At the DFT-HSE06 level, LaO2 (C2/m) shows a computed smallest direct gap of 5.492 eV. According to r2SCAN+D3(BJ)-ATM, Cd2Ca2AsS2Cl (Imm2) has a mean electron mass of 0.21 m_e. According to mBJ, HfSnO4 (Cmmm) (at 5 GPa) has a computed smallest direct gap of 4.170 eV. At the PET-MAD-S 1.6+D3(BJ) (machine-learned potential) level, ordered Hg0.2Zn0.8S0.8Te0.2 (R3m) shows a shear modulus (Hill average) of 25.67 GPa, a Young's modulus (Hill average) of 68.16 GPa, an elastic constant C11 of 100.2 GPa, an elastic constant C12 of 49.96 GPa, an elastic constant C13 of 41.87 GPa and an elastic constant C33 of 126.8 GPa. At the DFT-r2SCAN level, CuRh2Mo (I4/mmm) shows a density of states within about 0.2 eV of the Fermi level of 0.520 states/eV per atom, a mean Fermi velocity of 5.086 10⁵ m/s, a shear modulus (Hill average) of 105.9 GPa, a Young's modulus (Hill average) of 280.1 GPa, an elastic constant C11 of 339.3 GPa and an elastic constant C12 of 217.5 GPa. According to DFT-PBEsol, Be6S5O (P31m) has a longitudinal speed of sound in a polycrystal of 9.055 km/s, a transverse speed of sound in a polycrystal of 5.377 km/s and an elastic Debye temperature of 759.4 K. According to DFT-r2SCAN, Sn3ZnLi2Ti6 (C2/m) has a density of states within about 0.4 eV of the Fermi level of 0.892 states/eV per atom, a shear modulus (Hill average) of 52.70 GPa, a Young's modulus (Hill average) of 133.9 GPa, a highest zone-centre vibration of the computed cell of 420.1 cm⁻¹, an energy of mixing from Ti2ZnSn and Ti2LiSn in the P4/mmm structure of -4.375 meV/atom and a Poisson's ratio (Hill average) of 0.270. According to DFT-PBEsol, SnTiSc2O7 (Cm) has a volume of 14 Å³/atom. At the DFT-HSE06 level, Ni2PdVGe2 (P4mm) (remark: without LO-TO splitting) shows a top optical phonon of 298 cm-1. According to BEEF-vdW, SnPbSe2 (Cm) has a volume of 32 Å³/atom. At the r2SCANh level, PbSi3O8 (P2/m) shows a computed smallest direct gap of 2.615 eV. According to r2SCANh, Sb2Se2Te (R3m) (-1% uniaxial strain along [0001]) has a computed smallest direct gap of 0.687 eV. According to DFT-r2SCAN, W6TaTi (Amm2) has a lattice constant a of 4.486 Å, a lattice constant b of 6.373 Å, a lattice constant c of 8.983 Å, a density of 17.22 g/cm³ and a mean distance to the nearest neighbour of 2.743 Å. According to DFT-HSE06, CuCaB (P-6m2) has a computed band gap of 0.0 eV. According to DFT-PBEsol, MoV2TaSe6 (R3) (pressurized to 5 GPa) has a density of states within about 0.2 eV of the Fermi level of 0.667 states/eV per atom, a spin polarisation near the Fermi level of 24.88 % and a largest spin moment on one atom of 0.855 μB. At the r2SCAN+rVV10 level, BiSbS2F2 (Pmn2_1) shows an energy of formation of -1.4 eV/atom. According to DFT-PBEsol, SnGeSi (P-3m1) (+5.4% shear strain between [11-20] and [1-100]) (remark: without LO-TO splitting) has a top optical phonon of 416 cm-1. At the DFT-HSE06 level, Ge2TeSe4S2 (C2) (-3% uniaxial deformation along [010], cell otherwise fixed) (remark: doubtful) shows a computed band gap of 0.2 eV. At the DFT-HSE06 level, magnesium metastannate (P2_1/m) (ε_[010] = -1.6%, uniaxial) (remark: without LO-TO splitting) shows a top optical phonon of 734 cm-1. According to rSCAN, CaRbCsCl4 (I4mm) has an energy of formation of -2.5 eV/atom. According to DFT-HSE06, RuIr2 (Immm) has a density of states within about 0.2 eV of the Fermi level of 0.675 states/eV per atom and a mean Fermi velocity of 7.085 10⁵ m/s. At the vdW-DF2 level, CoW (P4/mmm) shows a density of states within about 0.2 eV of the Fermi level of 0.605 states/eV per atom and a mean Fermi velocity of 5.332 10⁵ m/s. According to DFT-HSE06, BaSr4N2O2 (C2/m) (remark: without LO-TO splitting) has a top optical phonon of 449 cm-1. According to DFT-r2SCAN, MgLi2Cl2Br2 (Cmmm) has a mean electron mass of 0.35 m_e. At the DFT-PBEsol level, SrSbPO6 (P312) shows a mean electron mass of 0.46 m_e. According to AM05, ordered Cd0.2Hg0.6Zn0.2S (R3m) (remark: doubtful: the gap is so narrow that the bands may be crossed or inverted) has a computed smallest direct gap of 0.018 eV. At the HSE06+D3(BJ) level, ordered In0.75Ga0.25Se0.75S0.25 (Cm) (ε_[001] = +1%, uniaxial) shows a lowest optical phonon at the zone centre (negative if imaginary) of 45.14 cm⁻¹. According to DFT-r2SCAN, SnMn (P2_13) has a net moment of 1.8 μB/atom. At the WC level, LuRbTe2 (R-3m) shows a hole mass (harmonic mean over directions) of 0.295 m_e. According to r2SCAN+D3(BJ), ordered In0.25Ga0.25Al0.5P (Cm) (-3% (001) biaxial strain) has a computed smallest direct gap of 1.933 eV. According to DFT (LDA), BeHg3S4 (I-42m) (remark: doubtful: it includes the strain energy of another functional's geometry) has an energy of formation of -0.5 eV/atom. According to DFT-r2SCAN, NiFeNbSi2 (I-4m2) (remark: without LO-TO splitting) has a top optical phonon of 554 cm-1.